Computed values

formula & space group & theory & result \\
\hline
In4AsSe & P-3m1 & r2SCAN & formation energy -0.30 eV/atom \\
RbBaTiTaO6 & P63/mmc & r2SCAN & density 6.70 g/cc; energy relative to competing phases 25 meV atom⁻¹; cohesive energy 6.36 eV/atom \\